| crystal | space group | system | theory | remark | result |
|---|---|---|---|---|---|
| HfO2 | Pca21 | Zr on Hf's site next to a vacancy of O, charge +1, spin 1/2, on the O site with 3 Hf at a mean 2.10 Å, about C1 symmetry, nucleus: O with 3 Hf at 2.13 to 2.27 Å and 1 Zr at 2.16 Å, 2.16 Å from the atom with the most spin | DD-PBE0 on HSE06 geometries | the electron may be partly the host's own | isotropic ¹⁷O hyperfine coupling a -13.5 MHz; axial ¹⁷O hyperfine coupling b (A∥ = a + 2b) -2.14 MHz; quadrupole coupling eQVzz/h of ¹⁷O -1.21 MHz; net spin on the atom (in its Voronoi cell) 0.014 electrons |
| theta-Al2O3 | C2/m | F on O's site next to F on O's site, charge -1, spin 1/2, on the O site with 3 Al at a mean 1.83 Å and the O site with 3 Al at a mean 1.79 Å, about C1 symmetry, nucleus: O with 4 Al at 1.79 to 2.04 Å, 3.08 Å from the atom with the most spin | r2SCAN on HSE06 geometries | in a test radical the isotropic part was over 25% off the all-electron value | isotropic ¹⁷O hyperfine coupling a -58.5 MHz; axial ¹⁷O hyperfine coupling b (A∥ = a + 2b) -5.54 MHz |
| α-quartz SiO2 | P3221 | Al on Si's site next to Sn on Si's site, charge 0, spin 1/2, about C1 symmetry, nucleus: O with 1 Si at 1.59 Å and 1 Al at 1.69 Å, 2.67 Å from the atom with the most spin | HSE06 | HSE06, which gave the structure, may spread the hole too far | isotropic ¹⁷O hyperfine coupling a -1.85 MHz; axial ¹⁷O hyperfine coupling b (A∥ = a + 2b) -7.76 MHz; quadrupole coupling eQVzz/h of ¹⁷O -3.55 MHz; field-gradient asymmetry η 0.42; net spin on the atom (in its Voronoi cell) 0.043 electrons; net s spin on the atom (in its PAW sphere) 0.001 electrons |
| MgO | Fm-3m | Ni substitutional on Mg (NiMg), charge -1, spin 1/2, about D2h symmetry, nucleus: O with 5 Mg at 2.05 to 2.09 Å and 1 Ni at 2.15 Å, 2.15 Å from the atom with the most spin, mean of 2 alike | PBEsol on HSE06 geometries | not a gapped ground state in this method | isotropic ¹⁷O hyperfine coupling a -27.3 MHz; axial ¹⁷O hyperfine coupling b (A∥ = a + 2b) -5.48 MHz; quadrupole coupling eQVzz/h of ¹⁷O -1.28 MHz; net spin on the atom (in its Voronoi cell) 0.028 electrons |